With rev-vdW-DF2//r²SCAN+rVV10, we obtain for the reaction [C4H9S]* + MoO2Cl2 → Cl* + [C4H9S]MoO2Cl* at a full inhibitor layer of butanethiol (bound by BuSH → C4H9S* + ½ H2; 6.1 per nm²) on bare W(110) (1.48 nm² cell) (remark: not checked against measurements; the top may be a constrained point on the way into the layer) a transition-state energy (relative to the separated reactants) of 1.94 eV.
With r²SCAN+rVV10, we obtain for the reaction Ru(EtCp)2 → C14H17Ru* + H* (by C-H scission, on the surface's metal atoms; Ru(EtCp)2 = bis(ethylcyclopentadienyl)ruthenium) at a full inhibitor layer of aniline (bound by aniline → C6H6N* + ½ H2; 4.0 per nm²) on Ru(0001) surface covered by a quarter monolayer of oxygen on hcp sites in a (2×2) pattern (cell footprint 1.76 nm²) (remark: not checked against measurements) a transition-state energy (relative to the separated reactants) of 1.33 eV, an activation barrier (from the adsorbed state) of 2.05 eV, a shift of the transition-state energy by the inhibitor (inhibited less uninhibited surface, each at its best site) of 2.43 eV and a reaction energy (from the separated reactants to the adsorbed products) of 0.70 eV.